Relaxed structures from a DFT study of gaseous Y(OAc)3; name: tris(acetato)yttrium

They can include metastable forms and fragments. An ion may have rearranged or come apart. Learned potentials proposed many of the starting structures.

The neutral form of Y(OAc)3 (6 C, 9 H, 6 O and 1 Y atoms, singlet), relaxed in ωB97X-D3(BJ):
22
pbc="F F F"
Y 0.017 -0.009 -0.01
O 1.145 -1.861 0.724
C 0.104 -2.303 1.312
C 0.167 -3.586 2.093
O -0.981 -1.636 1.258
H 0.541 -3.349 3.102
H 0.875 -4.282 1.624
H -0.831 -4.032 2.186
O 0.228 1.669 1.535
C 1.265 2.123 0.948
C 1.948 3.356 1.47
O 1.701 1.541 -0.098
H 1.445 4.232 1.03
H 3.002 3.371 1.168
H 1.844 3.417 2.562
O -0.258 -0.502 -2.229
C -1.341 0.168 -2.278
C -2.125 0.238 -3.559
O -1.767 0.754 -1.23
H -1.447 0.217 -4.422
H -2.763 1.13 -3.574
H -2.768 -0.655 -3.61

The cation of Y(OAc)3 (6 C, 9 H, 6 O and 1 Y atoms, charge +1, doublet), relaxed in ωB97X-D3(BJ):
22
pbc="F F F"
Y 0.446 0.257 0.304
O 1.112 -1.66 1.116
C -0.057 -2.199 1.028
C -0.277 -3.59 1.52
O -1.002 -1.498 0.535
H -0.283 -3.561 2.622
H 0.561 -4.232 1.215
H -1.236 -3.986 1.164
O 0.476 1.96 1.673
C 1.493 2.489 1.08
C 2.091 3.755 1.596
O 1.978 1.883 0.065
H 1.3 4.424 1.961
H 2.706 4.236 0.826
H 2.732 3.496 2.455
O 0.038 -0.341 -2.165
C -1.179 0.017 -2.256
C -2.198 -0.484 -3.19
O -1.322 0.898 -1.352
H -1.723 -0.911 -4.084
H -2.898 0.323 -3.449
H -2.757 -1.276 -2.662

The anion of Y(OAc)3 (6 C, 9 H, 6 O and 1 Y atoms, charge -1, doublet), relaxed in ωB97X-D3(BJ):
22
pbc="F F F"
Y -1.004 -0.221 0.348
O 0.016 -1.266 2.222
C 0.21 -2.319 1.55
C 0.845 -3.525 2.208
O -0.155 -2.396 0.336
H 0.034 -4.17 2.585
H 1.47 -3.217 3.057
H 1.429 -4.099 1.476
O -0.225 1.7 1.447
C 0.884 1.645 0.84
C 1.913 2.726 1.099
O 1.14 0.72 0.01
H 1.566 3.656 0.623
H 2.89 2.445 0.682
H 1.992 2.912 2.18
O -1.287 -0.642 -1.932
C -1.628 0.559 -2.167
C -2.014 0.953 -3.576
O -1.682 1.415 -1.238
H -1.441 0.369 -4.309
H -1.869 2.031 -3.73
H -3.083 0.721 -3.711

The neutral form of Y(OAc)2 (4 C, 6 H, 4 O and 1 Y atoms, doublet), relaxed in ωB97X-D3(BJ):
15
pbc="F F F"
Y -0.176 1.109 -0.309
O -0.929 -0.222 -1.996
C -2.013 -0.454 -1.363
C -3.056 -1.357 -1.96
O -2.191 0.054 -0.207
H -2.813 -2.391 -1.667
H -3.033 -1.296 -3.056
H -4.05 -1.109 -1.566
O 2.061 0.797 -0.025
C 1.94 0.896 1.242
C 3.148 0.769 2.126
O 0.785 1.069 1.754
H 3.292 -0.301 2.348
H 2.99 1.301 3.073
H 4.043 1.134 1.606

The cation of Y(OAc)2 (4 C, 6 H, 4 O and 1 Y atoms, charge +1, singlet), relaxed in ωB97X-D3(BJ):
15
pbc="F F F"
Y -0.021 0.003 0.027
O 0.154 2.182 -0.127
C -0.887 2.237 -0.885
C -1.371 3.531 -1.437
O -1.474 1.126 -1.172
H -1.117 4.355 -0.758
H -2.448 3.483 -1.641
H -0.845 3.7 -2.392
O 1.282 -1.743 -0.197
C 0.878 -2.222 0.929
C 1.385 -3.526 1.437
O -0.002 -1.545 1.583
H 2.414 -3.693 1.096
H 0.75 -4.318 1.006
H 1.301 -3.572 2.53

The anion of Y(OAc)2 (4 C, 6 H, 4 O and 1 Y atoms, charge -1, singlet), relaxed in ωB97X-D3(BJ):
15
pbc="F F F"
Y 0.584 -0.563 -0.603
O -1.038 -1.448 -2.05
C -1.945 -0.765 -1.486
C -3.379 -0.914 -1.948
O -1.677 0.017 -0.522
H -3.814 -1.783 -1.429
H -3.411 -1.109 -3.029
H -3.964 -0.021 -1.691
O 2.675 -0.218 0.403
C 2.169 0.604 1.224
C 3.054 1.229 2.283
O 0.932 0.889 1.195
H 3.144 0.514 3.116
H 2.61 2.16 2.66
H 4.06 1.408 1.877
